Relaxed structures from a DFT study of N on O's site next to Na on Mg's site in MgO (Fm-3m)

They can include metastable forms and reference structures, such as a clean host or a free molecule. Learned potentials proposed many of the starting structures, and made any amorphous part.

A periodic cell (Mg79NNaO79, charge -1, net moment 1 μB), relaxed in DD-r2SCAN (33.3% exact exchange):
160
Lattice="4.1658 8.3316 -8.3316 8.3316 8.3316 4.1658 8.3316 -8.3316 4.1658" pbc="T T T"
Mg 4.166 6.244 -6.257
O 8.327 4.167 -6.245
O 6.247 6.249 -6.246
Mg 8.331 6.254 -6.247
Mg 6.246 8.341 -6.247
O 8.327 2.084 -4.173
Mg 10.412 2.087 -4.168
O 2.085 4.166 -4.161
Mg 4.165 4.164 -4.165
O 6.246 4.166 -4.169
Mg 8.335 4.166 -4.165
O 10.403 4.168 -4.182
O 4.165 6.235 -4.165
Mg 6.257 6.244 -4.165
O 8.333 6.249 -4.167
Mg 10.419 6.245 -4.163
O 6.255 8.315 -4.165
Mg 8.334 8.331 -4.163
O 10.415 8.33 -4.165
Mg 12.497 8.331 -4.165
O 8.349 10.403 -4.164
Mg 10.414 10.411 -4.164
O 12.489 10.415 -4.161
O 10.417 12.499 -4.162
O 12.498 4.171 -2.198
O 8.329 -0.001 -2.082
Mg 10.416 0.009 -2.081
O 12.497 -0.016 -2.089
O 2.086 2.085 -2.084
Mg 4.167 2.083 -2.079
O 6.247 2.085 -2.086
Mg 8.329 2.087 -2.087
O 10.388 2.082 -2.109
Mg 12.497 2.104 -2.099
O 14.606 2.082 -2.108
O 4.169 4.166 -2.085
Mg 6.248 4.167 -2.085
O 8.315 4.169 -2.097
Mg 10.431 4.162 -2.066
Mg 14.563 4.162 -2.065
O 6.246 6.249 -2.084
Mg 8.334 6.247 -2.079
Mg 12.497 6.234 -2.067
Mg 16.66 6.245 -2.077
O 10.412 6.252 -2.085
O 14.583 6.252 -2.085
O 8.333 8.331 -2.082
Mg 10.417 8.329 -2.078
O 12.496 8.346 -2.094
Mg 14.575 8.329 -2.079
O 16.663 8.33 -2.082
Mg 8.333 10.418 -2.078
O 10.415 10.417 -2.079
Mg 12.495 10.415 -2.085
O 14.576 10.417 -2.081
Mg 16.661 10.411 -2.082
Mg 10.413 12.498 -2.08
O 12.493 12.498 -2.08
Mg 14.577 12.498 -2.083
Mg 6.243 -2.086 -0.002
O 8.329 -2.082 0.002
Mg 10.405 -2.087 0
Mg 12.497 -0.065 0
O 2.082 -0.001 -0.001
Mg 4.165 -0.001 0
O 6.247 -0.002 0.001
Mg 8.328 0 -0.002
O 10.408 -0.016 0
N 12.497 2.023 0.001
Mg 2.086 2.087 -0.001
O 4.173 2.084 -0.004
Mg 6.247 2.08 -0.001
O 8.313 2.072 -0.001
Mg 10.397 2.104 0
Mg 14.596 2.103 0.001
Mg 4.165 4.166 0.005
O 6.245 4.168 -0.003
Mg 8.314 4.17 -0.001
O 10.298 4.171 0
Na 12.497 4.202 0
O 14.695 4.171 0.001
Mg 16.68 4.17 0.002
Mg 10.429 6.234 0
Mg 14.564 6.234 0.001
Mg 6.247 6.254 0.001
O 8.316 6.262 -0.001
O 16.677 6.262 0.002
Mg 18.746 6.254 0
O 12.497 6.368 0
Mg 8.332 8.331 0
O 10.402 8.346 0.001
Mg 12.497 8.348 0
O 14.591 8.346 0
Mg 16.662 8.331 0.001
O 18.747 8.333 -0.002
Mg 10.411 10.415 0.002
O 12.497 10.421 0
Mg 14.583 10.415 -0.001
Mg 6.248 -4.164 2.083
O 8.335 -4.164 2.081
Mg 10.417 -4.165 2.084
O 6.248 -2.08 2.083
Mg 8.331 -2.078 2.082
O 10.415 -2.083 2.081
Mg 12.496 -2.087 2.092
O 4.168 0.001 2.085
Mg 6.248 0 2.083
O 8.328 0.001 2.082
Mg 10.415 0.009 2.082
O 12.496 -0.016 2.09
Mg 14.578 0.009 2.082
Mg 4.168 2.087 2.082
O 6.248 2.082 2.083
Mg 8.328 2.087 2.085
O 10.387 2.082 2.109
Mg 12.496 2.104 2.1
O 14.605 2.082 2.11
O 4.182 4.168 2.073
Mg 6.248 4.168 2.083
O 8.314 4.168 2.094
Mg 10.43 4.162 2.066
Mg 14.562 4.162 2.067
O 16.678 4.169 2.098
Mg 8.334 6.245 2.078
Mg 12.496 6.234 2.068
Mg 16.66 6.247 2.08
O 18.748 6.249 2.085
O 6.248 6.252 2.083
O 10.411 6.252 2.086
O 14.582 6.252 2.086
O 8.331 8.33 2.083
Mg 10.418 8.329 2.08
O 12.497 8.346 2.095
Mg 14.576 8.329 2.079
O 12.496 4.171 2.199
O 8.333 -6.26 4.148
Mg 8.333 -4.161 4.149
O 10.428 -4.163 4.15
O 8.332 -2.069 4.152
Mg 10.41 -2.085 4.169
O 12.498 -2.082 4.168
O 10.414 -0.001 4.168
Mg 12.495 0 4.169
O 14.578 0.001 4.169
Mg 10.41 2.087 4.168
O 12.495 2.072 4.184
Mg 14.581 2.087 4.169
O 16.667 2.084 4.174
Mg 8.331 4.166 4.162
O 10.399 4.169 4.182
Mg 12.495 4.17 4.183
O 14.59 4.168 4.183
Mg 16.658 4.166 4.166
O 8.33 6.249 4.165
Mg 10.418 6.247 4.163
O 12.496 6.262 4.181
Mg 8.333 8.331 4.163
Mg 14.58 0 6.249
O 14.58 2.082 6.249
Mg 16.664 2.08 6.249

A periodic cell (Mg79NNaO79, charge +3, net moment 1 μB), relaxed in r2SCAN:
160
Lattice="4.2038 8.4076 -8.4076 8.4076 8.4076 4.2038 8.4076 -8.4076 4.2038" pbc="T T T"
O 6.295 6.347 -6.355
Mg 4.207 6.31 -6.307
Mg 8.382 6.315 -6.312
Mg 8.4 10.502 -6.298
Mg 6.275 8.399 -6.084
O 8.391 2.117 -4.203
Mg 10.486 2.096 -4.191
O 2.102 4.168 -4.163
Mg 4.197 4.2 -4.196
O 6.292 4.203 -4.193
Mg 8.398 4.207 -4.202
O 10.492 4.217 -4.222
Mg 12.579 4.284 -4.187
O 4.212 6.287 -4.18
Mg 6.296 6.286 -4.167
O 8.387 6.312 -4.217
Mg 10.491 6.312 -4.219
Mg 8.41 8.406 -4.187
O 10.491 8.405 -4.228
O 8.396 10.503 -4.217
Mg 10.501 10.505 -4.221
O 10.507 12.605 -4.22
Mg 12.595 12.553 -4.197
Na 12.545 -0.004 -4.108
O 6.32 8.401 -4.132
Mg 10.525 8.395 -2.162
O 8.413 -0.006 -2.101
Mg 10.519 -0.002 -2.109
O 1.978 1.958 -2.051
Mg 4.296 2.093 -2.094
O 6.313 2.097 -2.087
Mg 8.418 2.095 -2.104
O 10.517 2.095 -2.111
Mg 12.589 2.096 -2.076
O 14.697 2.065 -2.105
O 4.163 4.162 -2.082
Mg 6.316 4.205 -2.091
O 8.408 4.21 -2.093
Mg 10.508 4.18 -2.128
O 12.618 4.219 -2.09
Mg 14.706 4.256 -2.057
O 6.315 6.298 -2.07
Mg 8.403 6.296 -2.121
O 10.504 6.291 -2.131
Mg 12.613 6.309 -2.115
O 14.705 6.313 -2.093
Mg 16.803 6.301 -2.095
Mg 6.312 8.405 -2.083
O 8.42 8.406 -2.112
O 12.618 8.406 -2.125
Mg 14.719 8.408 -2.118
O 16.774 8.405 -2.112
Mg 8.407 10.521 -2.128
O 10.508 10.507 -2.13
Mg 12.614 10.507 -2.125
O 14.698 10.5 -2.087
Mg 16.784 10.517 -2.095
Mg 10.518 12.62 -2.123
O 12.611 12.596 -2.09
Mg 14.699 12.577 -2.081
O 16.793 12.623 -2.111
O 12.655 0.002 -1.983
Mg 10.506 6.193 -0.115
Mg 8.436 8.429 -0.108
O 10.537 8.395 -0.101
Mg 12.701 8.413 -0.101
Mg 10.503 10.511 -0.119
Mg 6.346 -2.112 0.001
O 8.425 -2.101 -0.007
Mg 10.524 -2.08 -0.011
Mg 4.377 -0.007 0
O 6.341 -0.002 -0.002
Mg 8.433 -0.001 -0.007
O 10.514 -0.002 0.004
Mg 12.597 -0.003 0.047
O 4.097 2.041 -0.027
Mg 6.349 2.105 0.006
O 8.416 2.093 -0.007
Mg 10.516 2.081 -0.004
O 12.622 2.106 0.019
Mg 14.708 2.113 0.038
Mg 4.217 4.236 0.004
O 6.301 4.195 0.008
Mg 8.41 4.168 -0.007
O 10.512 4.178 -0.012
Mg 12.617 4.183 0.001
O 14.715 4.201 0.006
Mg 16.824 4.205 -0.002
Mg 6.327 6.314 0.021
O 12.591 6.319 0.025
Mg 14.729 6.3 0.004
O 16.813 6.291 -0.009
Mg 18.932 6.317 -0.003
O 14.718 8.406 0.002
Mg 16.794 8.405 0.011
O 18.814 8.414 -0.029
O 12.576 10.486 0.039
Mg 14.726 10.514 0.004
O 8.444 6.343 0.055
Mg 2.063 2.332 0.154
Mg 10.851 8.013 1.714
O 4.129 0.002 2.044
Mg 6.253 -4.151 2.104
O 8.416 -4.145 2.09
Mg 10.505 -4.044 2.103
O 6.282 -2.083 2.083
Mg 8.402 -2.062 2.094
O 10.52 -2.062 2.104
Mg 12.627 -2.086 2.117
Mg 6.324 0.001 2.107
O 8.405 0.002 2.097
Mg 10.512 0.006 2.103
O 12.632 -0.002 2.128
O 6.281 2.085 2.08
Mg 8.413 2.078 2.096
O 10.519 2.079 2.099
Mg 12.62 2.086 2.11
O 14.73 2.097 2.122
O 8.41 4.149 2.087
Mg 10.525 4.12 2.085
O 4.194 4.196 2.087
Mg 6.298 4.18 2.104
O 12.628 4.179 2.115
Mg 14.739 4.185 2.107
O 16.83 4.199 2.103
Mg 8.423 6.148 2.13
O 10.519 6.212 2.126
Mg 12.705 6.2 2.115
O 6.363 6.346 2.11
O 14.731 6.291 2.112
Mg 16.837 6.305 2.091
O 18.939 6.303 2.094
O 12.662 8.39 2.119
Mg 14.767 8.392 2.092
O 8.838 8.691 2.163
N 9.882 9.273 2.862
O 8.408 -6.15 4.199
O 10.514 -4.14 4.191
O 8.398 -2.082 4.196
Mg 10.512 -2.061 4.215
O 12.63 -2.092 4.217
Mg 8.41 0.002 4.189
O 10.509 0.001 4.202
Mg 12.602 0 4.203
O 8.397 2.084 4.196
Mg 10.509 2.071 4.203
O 12.623 2.083 4.215
Mg 14.704 2.1 4.196
O 16.831 2.107 4.224
O 10.522 4.121 4.208
Mg 12.621 4.153 4.211
O 14.711 4.209 4.216
Mg 16.824 4.233 4.18
Mg 10.495 6.073 4.212
O 8.468 6.213 4.173
O 12.548 6.351 4.184
O 14.781 0.007 4.271
Mg 14.553 0.006 6.34
O 14.694 2.094 6.309
Mg 16.642 2.313 6.284

A periodic cell (Mg79NNaO79, net moment 2 μB), relaxed in r2SCAN:
160
Lattice="4.2038 8.4076 -8.4076 8.4076 8.4076 4.2038 8.4076 -8.4076 4.2038" pbc="T T T"
O 8.403 4.208 -6.302
Mg 4.203 6.288 -6.319
O 6.299 6.31 -6.299
Mg 8.406 6.313 -6.303
Mg 6.299 8.413 -6.3
O 8.399 8.416 -6.297
O 8.401 2.102 -4.211
Mg 10.494 2.106 -4.221
O 2.104 4.202 -4.2
Mg 4.203 4.192 -4.203
O 6.302 4.202 -4.206
Mg 8.408 4.205 -4.205
O 10.497 4.207 -4.22
O 4.203 6.278 -4.203
Mg 6.317 6.289 -4.201
O 8.403 6.312 -4.204
Mg 10.515 6.305 -4.203
O 6.292 8.415 -4.197
Mg 8.423 8.403 -4.198
O 10.515 8.407 -4.206
O 8.437 10.497 -4.196
Mg 10.519 10.506 -4.202
O 10.517 12.612 -4.201
Mg 12.57 2.125 -2.196
O 12.603 4.192 -2.211
O 8.405 0 -2.099
Mg 10.501 0.001 -2.11
O 12.605 0.005 -2.09
O 2.103 2.103 -2.101
Mg 4.201 2.101 -2.098
O 6.297 2.103 -2.102
Mg 8.388 2.105 -2.12
O 10.483 2.1 -2.128
O 14.681 2.1 -2.068
O 4.204 4.201 -2.099
Mg 6.301 4.202 -2.103
O 8.39 4.206 -2.116
Mg 10.515 4.21 -2.097
Mg 14.691 4.203 -2.079
O 6.299 6.308 -2.104
Mg 8.41 6.304 -2.098
O 10.508 6.307 -2.105
Mg 12.61 6.3 -2.087
O 14.712 6.304 -2.101
Mg 16.81 6.3 -2.094
Mg 6.313 8.408 -2.093
O 8.409 8.407 -2.103
Mg 10.517 8.406 -2.098
O 12.614 8.423 -2.118
Mg 14.709 8.405 -2.096
O 16.815 8.402 -2.099
Mg 8.427 10.513 -2.083
O 10.517 10.511 -2.101
Mg 12.613 10.508 -2.105
O 14.712 10.511 -2.102
Mg 16.812 10.506 -2.096
Mg 10.513 12.609 -2.099
O 12.61 12.608 -2.103
Mg 14.71 12.609 -2.101
Mg 6.299 -2.102 0
O 8.411 -2.095 0.001
Mg 10.498 -2.119 -0.002
Mg 12.611 -0.129 0.001
O 2.094 0.005 0.008
Mg 4.198 -0.001 0.002
O 6.299 -0.001 0.003
Mg 8.391 -0.005 -0.004
O 10.523 0.008 -0.006
N 12.611 2.039 0
Mg 2.099 2.105 -0.009
O 4.194 2.102 0.013
Mg 6.295 2.099 -0.001
O 8.377 2.089 -0.006
Mg 10.411 2.125 -0.042
Mg 14.811 2.125 0.043
Mg 4.198 4.202 0.008
O 6.298 4.204 -0.001
Mg 8.381 4.214 -0.005
O 10.4 4.19 -0.009
O 14.821 4.19 0.01
Mg 16.841 4.214 0.006
Na 12.611 4.277 0
Mg 6.304 6.308 0.003
O 8.396 6.314 -0.002
Mg 10.525 6.3 -0.003
Mg 14.697 6.3 0.004
O 16.825 6.313 0.003
Mg 18.918 6.308 -0.002
O 12.611 6.432 0.001
Mg 8.412 8.404 0.002
O 10.497 8.421 -0.001
Mg 12.611 8.428 0.001
O 14.724 8.421 0.002
Mg 16.81 8.404 -0.001
O 18.919 8.407 -0.001
Mg 10.51 10.508 0.004
O 12.611 10.514 0.001
Mg 14.712 10.508 -0.003
Mg 6.305 -4.198 2.102
O 8.412 -4.199 2.099
Mg 10.511 -4.206 2.102
O 6.305 -2.094 2.102
Mg 8.409 -2.095 2.1
O 10.516 -2.098 2.096
Mg 12.611 -2.12 2.116
Mg 6.305 0.001 2.102
O 8.415 0.008 2.094
Mg 10.516 0.006 2.097
O 12.617 0.005 2.091
Mg 4.212 2.106 2.107
O 6.305 2.1 2.102
Mg 8.398 2.106 2.098
O 10.541 2.1 2.069
O 14.739 2.1 2.129
O 4.21 4.199 2.098
Mg 6.305 4.204 2.102
O 8.4 4.199 2.107
Mg 10.531 4.204 2.08
Mg 14.707 4.21 2.098
O 16.832 4.206 2.117
O 6.305 6.304 2.102
Mg 8.411 6.3 2.095
O 10.51 6.304 2.102
Mg 12.612 6.3 2.088
O 14.714 6.307 2.106
Mg 16.812 6.304 2.099
O 18.922 6.308 2.105
O 8.407 8.402 2.1
Mg 10.513 8.406 2.097
O 12.608 8.423 2.119
Mg 14.704 8.406 2.099
Mg 12.652 2.124 2.197
O 12.618 4.192 2.212
O 8.403 -6.319 4.176
Mg 8.406 -4.192 4.179
O 10.517 -4.207 4.197
O 8.411 -2.09 4.191
Mg 10.505 -2.104 4.208
O 12.61 -2.1 4.204
Mg 8.412 -0.001 4.202
O 10.516 0.005 4.197
Mg 12.611 -0.007 4.22
O 14.711 -0.001 4.206
O 8.417 2.102 4.191
Mg 10.511 2.105 4.214
O 12.615 2.089 4.232
Mg 14.728 2.106 4.222
O 16.821 2.102 4.212
Mg 8.412 4.202 4.197
O 10.501 4.2 4.212
Mg 12.612 4.215 4.23
O 14.724 4.207 4.221
Mg 16.814 4.205 4.206
O 8.409 6.308 4.205
Mg 10.513 6.303 4.201
O 12.607 6.318 4.217
Mg 8.407 8.401 4.188
Mg 14.713 -0.005 6.306
O 14.713 2.1 6.306
Mg 16.817 2.099 6.301

A periodic cell (Mg79NNaO79, charge -1, net moment 1 μB), relaxed in r2SCAN:
160
Lattice="4.2038 8.4076 -8.4076 8.4076 8.4076 4.2038 8.4076 -8.4076 4.2038" pbc="T T T"
O 8.403 4.205 -6.303
Mg 4.204 6.301 -6.314
O 6.304 6.306 -6.303
Mg 8.407 6.311 -6.304
Mg 6.304 8.417 -6.304
O 8.403 2.103 -4.212
Mg 10.508 2.106 -4.205
O 2.104 4.204 -4.199
Mg 4.203 4.201 -4.203
O 6.303 4.204 -4.207
Mg 8.411 4.204 -4.203
O 10.498 4.207 -4.22
O 4.203 6.292 -4.203
Mg 6.314 6.301 -4.203
O 8.408 6.306 -4.205
Mg 10.514 6.302 -4.201
O 6.312 8.391 -4.203
Mg 8.41 8.408 -4.201
O 10.51 8.406 -4.203
Mg 12.611 8.407 -4.203
O 8.424 10.498 -4.202
Mg 10.509 10.506 -4.202
O 12.602 10.511 -4.199
O 10.511 12.613 -4.199
O 12.612 4.209 -2.218
O 8.405 -0.001 -2.101
Mg 10.51 0.009 -2.1
O 12.611 -0.017 -2.108
O 2.105 2.104 -2.102
Mg 4.205 2.102 -2.098
O 6.304 2.104 -2.105
Mg 8.406 2.106 -2.105
O 10.482 2.101 -2.129
Mg 12.611 2.123 -2.113
O 14.74 2.101 -2.128
O 4.207 4.204 -2.104
Mg 6.306 4.205 -2.104
O 8.391 4.207 -2.116
Mg 10.526 4.2 -2.085
Mg 14.696 4.2 -2.084
O 6.303 6.306 -2.103
Mg 8.41 6.304 -2.098
O 10.507 6.309 -2.104
Mg 12.611 6.292 -2.086
O 14.716 6.309 -2.104
Mg 16.812 6.302 -2.096
O 8.409 8.406 -2.102
Mg 10.512 8.405 -2.097
O 12.61 8.422 -2.113
Mg 14.709 8.405 -2.098
O 16.815 8.406 -2.101
Mg 8.408 10.513 -2.098
O 10.51 10.512 -2.098
Mg 12.609 10.51 -2.105
O 14.709 10.512 -2.101
Mg 16.813 10.506 -2.101
Mg 10.508 12.612 -2.099
O 12.607 12.612 -2.099
Mg 14.71 12.612 -2.102
Mg 6.3 -2.105 -0.002
O 8.406 -2.101 0.002
Mg 10.5 -2.107 0
Mg 12.611 -0.063 0.001
O 2.101 -0.001 -0.002
Mg 4.203 -0.001 0
O 6.304 -0.002 0.001
Mg 8.404 0.001 -0.002
O 10.502 -0.017 0
N 12.611 2.039 0
Mg 2.105 2.106 -0.001
O 4.211 2.103 -0.004
Mg 6.305 2.099 -0.001
O 8.39 2.09 -0.001
Mg 10.498 2.123 0
Mg 14.724 2.123 0.001
Mg 4.203 4.204 0.005
O 6.303 4.206 -0.003
Mg 8.39 4.207 -0.001
O 10.392 4.209 0
Na 12.611 4.241 0
O 14.829 4.209 0.001
Mg 16.832 4.207 0.002
Mg 6.304 6.311 0.001
O 8.393 6.319 -0.001
Mg 10.524 6.292 0
Mg 14.697 6.292 0.001
O 16.829 6.319 0.002
Mg 18.917 6.311 0
O 12.611 6.426 0
Mg 8.408 8.407 0
O 10.497 8.422 0.001
Mg 12.611 8.424 0
O 14.724 8.422 0
Mg 16.814 8.407 0.001
O 18.918 8.409 -0.002
Mg 10.506 10.51 0.002
O 12.611 10.516 0
Mg 14.716 10.51 -0.002
Mg 6.305 -4.202 2.102
O 8.411 -4.202 2.1
Mg 10.512 -4.203 2.103
O 6.305 -2.099 2.102
Mg 8.407 -2.096 2.101
O 10.51 -2.102 2.1
Mg 12.61 -2.107 2.111
O 4.206 0.001 2.104
Mg 6.305 0 2.102
O 8.404 0.001 2.101
Mg 10.51 0.009 2.101
O 12.61 -0.017 2.109
Mg 14.711 0.009 2.101
Mg 4.205 2.106 2.101
O 6.305 2.101 2.102
Mg 8.405 2.106 2.103
O 10.481 2.101 2.129
Mg 12.61 2.123 2.113
O 14.739 2.101 2.13
O 4.22 4.207 2.092
Mg 6.305 4.206 2.102
O 8.39 4.207 2.113
Mg 10.525 4.2 2.085
Mg 14.695 4.2 2.086
O 16.83 4.207 2.117
O 6.305 6.309 2.102
Mg 8.41 6.302 2.097
O 10.506 6.309 2.104
Mg 12.61 6.292 2.087
O 14.715 6.309 2.105
Mg 16.812 6.304 2.099
O 18.919 6.306 2.104
O 8.407 8.406 2.102
Mg 10.513 8.405 2.099
O 12.611 8.422 2.114
Mg 14.709 8.405 2.098
O 12.61 4.209 2.219
O 8.409 -6.317 4.187
Mg 8.409 -4.2 4.187
O 10.524 -4.201 4.188
O 8.408 -2.088 4.19
Mg 10.505 -2.104 4.207
O 12.612 -2.101 4.206
O 10.509 -0.001 4.206
Mg 12.609 0.001 4.207
O 14.711 0.001 4.207
Mg 10.505 2.106 4.206
O 12.609 2.09 4.222
Mg 14.714 2.106 4.206
O 16.819 2.103 4.213
Mg 8.407 4.204 4.2
O 10.494 4.207 4.22
Mg 12.609 4.207 4.221
O 14.723 4.207 4.221
Mg 16.81 4.204 4.204
O 8.406 6.306 4.203
Mg 10.513 6.304 4.201
O 12.61 6.319 4.218
Mg 8.409 8.408 4.201
Mg 14.713 0 6.306
O 14.713 2.101 6.306
Mg 16.816 2.099 6.306
